Calculated properties

* Co3CuNi4 (P2/m): SevenNet-l3i5 (machine-learned potential) E_form 0.01 eV/atom
* La2PdAs (Cmcm), (001) surface, 8.7 Å film: HSEsol E_vac − EF 2.96 eV
* Ba2Ga3Sn5 (P-4m2), neutral Sn monovacancy (VSn) (site 3 of 4), 30-site supercell: DFT-PBEsol DOS near EF (about ±0.4 eV) 0.448 states/eV per atom
* SrLaCu2Sb2 (P-3m1): DFT-HSE06 (remark: doubtful: it includes the strain energy of another functional's geometry) E_form -0.91 eV/atom
* (110)-oriented TiWN surface (I41md), film 7.4 angstroms in thickness: rev-vdW-DF2 E_vac − EF 3.76 eV
* Pd2InO4 (I41/a), neutral H in an interstitial position (H_i), 28-atom cell, chemical potentials of the pure elements: AM05 (remark: doubtful: it includes the strain energy of another functional's geometry) formation enthalpy -0.75 eV
* L12 MnPt3 (Pm-3m), Pb incorporated on the Mn sublattice (PbMn), substitution level 1/8: DFT-PBEsol electron spin polarization in an energy window around EF 30.99 %, M_tot per cell 29.37 μ_B, largest atomic spin magnetic moment 3.818 μ_B
* Y3Rh2AuIn3 (P-62m): DFT-HSE06 DOS near EF (about ±0.4 eV) 0.503 states/eV per atom